{"formula": "amorphous In-Ga-Zn-O (In:Ga:Zn = 5:1:6)", "case": "O atom (bonded to 2 In and 2 Zn; 3.15 Å from the defect) at an O vacancy (charge +2; the missing O was bonded to 4 Zn; nearest metals Zn at 2.0 Å, Zn at 2.1 Å, Zn at 2.1 Å, Zn at 2.3 Å and Ga at 3.3 Å)", "xc": "LAK on r2SCAN geometries", "remark": "such values missed their lab check; a learned potential made the glass", "quadrupole coupling C_Q of ¹⁷O [MHz]": -1.65}
{"formula": "amorphous indium-gallium oxide (3:1 In:Ga)", "case": "O atom (bonded to 3 In and 1 Ga at 1.98 to 2.32 Å), pristine structure from quench run 6", "xc": "DFT-r2SCAN", "remark": "such values missed their lab check; a learned potential made the glass", "quadrupole coupling C_Q of ¹⁷O [MHz]": 3.07, "field-gradient asymmetry η": 0.31}
{"formula": "amorphous In-Ga-Zn-O (In:Ga:Zn = 5:1:3)", "case": "O atom (bonded to 2 In, 1 Ga and 1 Zn; 2.69 Å from the defect) at an O vacancy with one H 3.8 Å away (charge -1; as H on metal; the missing O was bonded to 1 Ga and 2 Zn; the metals nearest to the vacant site are In at 1.6 Å, In at 1.8 Å, Zn at 1.9 Å, Zn at 3.5 Å and In at 3.6 Å)", "xc": "LAK on r2SCAN geometries", "remark": "such values missed their lab check; a learned potential made the glass; it may ionize in a larger cell; metals trap two of the electrons, and in HSE06 such forms are almost never as stable as charge +1", "quadrupole coupling C_Q of ¹⁷O [MHz]": -3.06}
{"formula": "amorphous indium-zinc oxide (1:2 In:Zn)", "case": "O atom (bonded to 2 In and 2 Zn; 3.29 Å from the defect) at interstitial H (charge -1; as H on metal; nearest metals Zn at 1.6 Å, Zn at 1.7 Å, Zn at 3.2 Å, Zn at 3.2 Å and Zn at 3.2 Å)", "xc": "LAK on r2SCAN geometries", "remark": "such values missed their lab check; a learned potential made the glass; usually not the lowest form at this charge", "quadrupole coupling C_Q of ¹⁷O [MHz]": 4.36}
{"formula": "amorphous indium-zinc oxide (1:5 In:Zn)", "case": "O atom (bonded to 4 Zn; 3.30 Å from the defect) at interstitial H (charge +1; as a hydroxyl; nearest metals Zn at 2.3 Å, Zn at 2.4 Å, Zn at 2.6 Å, Zn at 2.7 Å and Zn at 2.8 Å)", "xc": "HSE06 on r2SCAN geometries", "remark": "such values missed their lab check; a learned potential made the glass; includes a lasting rearrangement of the glass", "quadrupole coupling C_Q of ¹⁷O [MHz]": -2.24}
{"formula": "amorphous indium-gallium oxide (2:1 In:Ga)", "case": "O atom (bonded to 2 In and 1 Ga at 1.94 to 2.15 Å), pristine structure from quench run 7", "xc": "DFT-r2SCAN", "remark": "such values missed their lab check; a learned potential made the glass", "quadrupole coupling C_Q of ¹⁷O [MHz]": -2.90, "field-gradient asymmetry η": 0.81}
{"formula": "a-InGaZnO4 model prepared by cooling at 3 K/ps", "case": "O atom (bonded to 1 In, 1 Ga and 2 Zn; to 2 In, 1 Ga and 1 Zn without the defect; 3.65 Å from the defect) at an O vacancy (charge +2; the missing O was bonded to 2 In and 1 Ga; nearest metals In at 2.0 Å, Ga at 2.1 Å, Ga at 2.5 Å, In at 2.7 Å and Ga at 3.3 Å)", "xc": "DFT-r2SCAN", "remark": "such values missed their lab check; a learned potential made the glass", "quadrupole coupling C_Q of ¹⁷O [MHz]": 3.24, "field-gradient asymmetry η": 0.59}
{"formula": "amorphous indium-gallium oxide (1:5 In:Ga)", "case": "O atom (bonded to 2 In and 1 Ga; 3.45 Å from the defect) at an O vacancy with one H 2.9 Å away (charge -1; as H on metal; the missing O was bonded to 4 Ga; the metals nearest to the vacant site are Ga at 1.4 Å, Ga at 1.5 Å, Ga at 2.4 Å, Ga at 3.5 Å and Ga at 3.8 Å)", "xc": "HSE06 on r2SCAN geometries", "remark": "such values missed their lab check; a learned potential made the glass; metals trap two of the electrons, and in HSE06 such forms are almost never as stable as charge +1", "quadrupole coupling C_Q of ¹⁷O [MHz]": 5.49}
{"formula": "amorphous In-Ga-Zn-O (In:Ga:Zn = 2:1:2)", "case": "O atom (bonded to 1 In and 2 Ga at 1.84 to 2.20 Å), pristine structure from quench run 5", "xc": "HSE06 on r2SCAN geometries", "remark": "such values missed their lab check; a learned potential made the glass", "quadrupole coupling C_Q of ¹⁷O [MHz]": 5.66}
{"formula": "amorphous gallium-zinc oxide (1:5 Ga:Zn)", "case": "O atom (bonded to 4 Zn; 3.08 Å from the defect) at an O vacancy holding one H (charge +1; as H on metal; the missing O was bonded to 1 Ga and 2 Zn; nearest metals Zn at 1.7 Å, Zn at 1.9 Å, Ga at 2.4 Å, Zn at 2.8 Å and Zn at 2.8 Å)", "xc": "HSE06 on r2SCAN geometries", "remark": "such values missed their lab check; a learned potential made the glass", "quadrupole coupling C_Q of ¹⁷O [MHz]": -1.65}
{"formula": "amorphous gallium-zinc oxide (1:2 Ga:Zn)", "case": "O atom (bonded to 2 Ga and 1 Zn at 1.84 to 1.91 Å), pristine structure from quench run 4", "xc": "HSE06 on r2SCAN geometries", "remark": "such values missed their lab check; a learned potential made the glass", "quadrupole coupling C_Q of ¹⁷O [MHz]": 3.80}
{"formula": "amorphous gallium-zinc oxide (5:1 Ga:Zn)", "case": "O atom (bonded to 2 Ga and 2 Zn at 1.90 to 2.11 Å), pristine structure from quench run 8", "xc": "DFT-r2SCAN", "remark": "such values missed their lab check; a learned potential made the glass", "quadrupole coupling C_Q of ¹⁷O [MHz]": 2.52, "field-gradient asymmetry η": 0.61}
{"formula": "amorphous In-Ga-Zn-O (In:Ga:Zn = 4:1:1)", "case": "O atom (of a hydroxyl; neighbours Ga at 1.98 Å (which has 4 O), Zn at 2.05 Å (4 O), In at 2.23 Å (6 O); H at 1.023 Å; 1.02 Å from the defect) at interstitial H (charge +1; as a hydroxyl; nearest metals Zn at 2.4 Å, Ga at 2.5 Å, In at 2.6 Å, In at 2.8 Å and In at 2.9 Å)", "xc": "HSE06 on r2SCAN geometries", "remark": "such values missed their lab check; a learned potential made the glass", "quadrupole coupling C_Q of ¹⁷O [MHz]": -3.08, "field-gradient asymmetry η": 0.39}
{"formula": "amorphous Ga2O3", "case": "O atom (bonded to 3 Ga; 2.72 Å from the defect) at interstitial H (charge +1; as a hydroxyl; nearest metals Ga at 2.4 Å, Ga at 2.5 Å, Ga at 2.8 Å, Ga at 3.0 Å and Ga at 3.1 Å)", "xc": "HSE06 on r2SCAN geometries", "remark": "such values missed their lab check; a learned potential made the glass; includes a lasting rearrangement of the glass", "quadrupole coupling C_Q of ¹⁷O [MHz]": 5.37}
{"formula": "amorphous gallium-zinc oxide (1:1 Ga:Zn)", "case": "O atom (bonded to 1 Ga and 2 Zn at 1.83 to 1.92 Å), pristine structure from quench run 7", "xc": "DFT-r2SCAN", "remark": "such values missed their lab check; a learned potential made the glass", "quadrupole coupling C_Q of ¹⁷O [MHz]": 5.18, "field-gradient asymmetry η": 0.24}
{"formula": "amorphous In-Ga-Zn oxide (In:Ga:Zn = 3:2:1)", "case": "O atom (bonded to 1 In and 2 Ga; 2.69 Å from the defect) at interstitial H (charge -1; as a hydroxyl; nearest metals Ga at 2.4 Å, Ga at 2.5 Å, Zn at 2.5 Å, In at 2.7 Å and In at 2.7 Å)", "xc": "HSE06 on r2SCAN geometries", "remark": "such values missed their lab check; a learned potential made the glass; it may ionize in a larger cell; metals trap two of the electrons, and in HSE06 such forms are almost never as stable as charge +1", "quadrupole coupling C_Q of ¹⁷O [MHz]": 6.21}